First-principles data

bare Ir(111) substrate, ordered monolayer of the thiol C6HF5S (R-SH → RS* + ½ H2, R = pentafluorophenyl), 3.93 × 10¹⁴ molecules/cm², 2 per cell; rev-vdW-DF2; average number of bonds to the surface 3 per molecule; mean bonding distance between sulfur in the molecule and iridium in the surface 2.51 Å